Computed values

formula & system & functional & remark & result \\
\hline
near-interface N vacancy complexed with 2 H atoms at Al2O3/Al0.25Ga0.75N(0001) & interface 1 (Al2O3 on Ga-polar Al0.25Ga0.75N(0001)), 1.5 Å into the Al0.25Ga0.75N & DFT-HSE06 & one site in one model; this method missed its lab check & (+1/-1) charge transition level above the VBM of Al0.25Ga0.75N 3.02 eV \\
O vacancy near the SiO2/polar-Al0.25Ga0.75N interfaces & 5.8 Å deep in a-SiO2 on N-face Al0.25Ga0.75N (000-1), interface 2, 2 Si neighbours & HISS & one site in one model; a metastable level in HSE06; a nearby site is lower; a lower state of another sort isn't counted; the same calculation in HSE06 missed its lab check & (+1/0) charge transition level above the VBM of Al0.25Ga0.75N 1.60 eV \\
nitrogen-vacancy–chlorine complex near the interface of Si3N4-capped polar Al0.25Ga0.75N & a-Si3N4, 1.2 Å from interface 1 on metal-polar Al0.25Ga0.75N(0001) & HISS & one site in one model; a metastable level in HSE06; includes a wider rearrangement of the stack; the same calculation in HSE06 missed its lab check & (+1/0) charge transition level above the VBM of Al0.25Ga0.75N 3.23 eV \\